{"compound": "Li₂TiN₂", "space_group": "P4₂/nmc, no. 137", "method": "r2SCAN", "density [g/cm³]": 2.96, "energy above competing phases [meV/atom]": 91, "cohesive energy [eV/atom]": 4.64}
{"compound": "AgMgPS₄", "space_group": "Pc, no. 7", "method": "r2SCAN+rVV10", "density [g/cm³]": 3.27, "cohesive energy [eV/atom]": 3.64}
{"compound": "NaBiS₂", "space_group": "Ccc2, no. 37", "method": "r2SCAN", "bulk modulus [GPa]": 39}
{"compound": "CsBSe₂", "space_group": "R-3c, no. 167", "method": "HSE06", "magnetic moment [μB per atom]": 0.00}
{"compound": "B₂SO₆", "space_group": "C2, no. 5", "method": "r2SCAN+rVV10", "magnetic moment [μB per atom]": 0.00}
{"compound": "Pb₅O₈", "space_group": "R-3m, no. 166", "method": "HSE06", "calculated least direct gap [eV]": 2.67, "density [g/cm³]": 8.64, "observed": "Pb5O8 (phase not stated): density = 9.514 g/cm³ (tetragonal)"}
{"compound": "MgV₁₀Cu₇", "space_group": "Amm2, no. 38", "method": "r2SCAN", "magnetic moment [μB per atom]": 0.00}
{"compound": "Ca₁₃Bi₃Se₄I₉", "space_group": "R3, no. 146", "method": "r2SCAN", "magnetic moment [μB per atom]": 0.00}
{"compound": "V₆MoSe₁₁S₃", "space_group": "R3, no. 146", "method": "r2SCAN+rVV10", "shear modulus [GPa]": 26, "Young's modulus [GPa]": 64}
{"compound": "ordered MgSn₀.₅Si₀.₅P₂", "space_group": "I-4, no. 82", "method": "HSE06", "calculated least direct gap [eV]": 2.32}
{"compound": "Si4N5", "space_group": "C2/m", "method": "r2SCAN", "magnetic moment [μB per atom]": 0.00}
{"compound": "Ti₂NbOs₂Au₂", "space_group": "I4/mmm, no. 139", "system": "(001) facet", "method": "r2SCAN", "adsorption energy of whole H2O in r2SCAN [eV]": -0.23}